First-principles data

LaPt3 in Pm-3m / r²SCAN / net magnetic moment 0.00 μB/atom
NiCNCl in #64 / r²SCAN / net magnetic moment 0.00 μB/atom
Be2Co3Si in #164 / r²SCAN / net magnetic moment 0.00 μB/atom
Ca2BC2N2(CN) in P1 / r²SCAN+rVV10 / net magnetic moment 0.00 μB/atom
ScIr3B2 in P6/mmm / GGA-PBE / net magnetic moment 0.05 μB/atom
FeMnLi2O4 in #2 / r²SCAN+U / net magnetic moment 0.00 μB/atom
SnCs2F6 in #164 / HSEsol / net magnetic moment 0.00 μB/atom
CsMn(CN)3 in Fm-3m / r²SCAN / net magnetic moment 0.00 μB/atom
CuMgLiGe in #216 / GGA-PBE / net magnetic moment 0.00 μB/atom
BaNi3As2 in P6/mmm / r²SCAN / net magnetic moment 0.00 μB/atom
ThFeNi2Pt2 in Cm / r²SCAN / net magnetic moment 0.66 μB/atom
Ti3Re3Si2B in P-6 / r²SCAN / net magnetic moment 0.00 μB/atom
Cs2TlRhF6 in Fm-3m / r²SCAN / net magnetic moment 0.00 μB/atom
FeMnBi2O6 in #8 / r²SCAN+rVV10 / net magnetic moment 0.10 μB/atom
KMn2CrO6 in Cmcm / r²SCAN+U (remark: the magnetic order is undecided) / net magnetic moment 0.90 μB/atom
Ru2FeSn in Fm-3m / r²SCAN+rVV10 / net magnetic moment 1.08 μB/atom; vs experiment: saturation moment per atom = 0.825 μB (Heusler, 77 K, in a field of 7 kOe)
TaON in #29 / r²SCAN / net magnetic moment 0.00 μB/atom
PdRb2P2 in #63 / r²SCAN / net magnetic moment 0.00 μB/atom
BiKS2 in #227 / GGA-PBE / net magnetic moment 0.00 μB/atom
Mn2TiGe2 in #139 / GGA-PBE / net magnetic moment 0.87 μB/atom
Be3BO3F3 in #36 / r²SCAN / net magnetic moment 0.00 μB/atom
OsW3B2 in #42 / r²SCAN / net magnetic moment 0.00 μB/atom
EuSrSe2 in #164 / r²SCAN / net magnetic moment 1.75 μB/atom
Au3Y3Sb4 in #220 / r²SCAN+rVV10 / net magnetic moment 0.00 μB/atom
Cs2Po in Pnma / r²SCAN+rVV10 / net magnetic moment 0.00 μB/atom
CuBaSF in #129 / HSE / net magnetic moment 0.00 μB/atom
RuMnCl6 in #146 / r²SCAN+U+rVV10 / net magnetic moment 0.00 μB/atom
RuFe2Ti3Ge3 in #38 / r²SCAN / net magnetic moment 0.00 μB/atom
W2TeSeS2 in #31 / r²SCAN / net magnetic moment 0.00 μB/atom
CuPb3O3Br2 in #12 / r²SCAN / net magnetic moment 0.00 μB/atom
Ni2Sc5Te2 in #63 / GGA-PBE / net magnetic moment 0.00 μB/atom
NaCu3Nb4O12 in Im-3 / r²SCAN / net magnetic moment 0.00 μB/atom